DFT results

RPBE run on Cu substituting for Al at the coincidence interface of NiAl(110) with Ta-terminated WC-type TaN(0001), one solute atom per 1.51 nm², matched at 13:20 surface cells, rotated by 16.1°, TaN strained by 1.5% and -0.6% (remark: the same calculation in r2SCAN missed its lab check; an idealized interface, with no sites tried inside the TaN; the conductor would break within itself first) finished: Rice-Wang change in work of separation per solute atom, solute on the NiAl fracture surface (negative if embrittling) = 0.60 eV
PBEsol run on substitutional Si on Ta sites at the (10-11) twin boundary of WC-type TaN, A = 0.90 nm² per solute (remark: not checked against measurements) finished: Rice-Wang embrittlement energy per solute atom, signed negative for embrittlers and positive for cohesion enhancers, solute at its lowest-energy site on either fracture surface = -2.60 eV
PBEsol run on Co substituting for Si at the (211) twin boundary in C11b WSi2, one solute atom per 0.85 nm² (remark: not checked against measurements) finished: Rice-Wang embrittlement energy per solute atom, signed negative for embrittlers and positive for cohesion enhancers, solute at its lowest-energy site on either fracture surface = 1.50 eV
r²SCAN run on Cr at the coincidence interface of Rh(111) with Ti-terminated TiN(111), one solute atom per 1.00 nm², matched at 16:13 surface cells, rotated by 13.9°, TiN strained by -0.4% and -0.4% (remark: this method missed its lab check; an idealized interface, with no sites tried inside the TiN; the conductor would break within itself first) finished: Rice-Wang change in work of separation per solute atom, solute on the TiN fracture surface (negative if embrittling) = 1.14 eV, change in work of separation per unit area, solute on the TiN fracture surface = 0.18 J/m2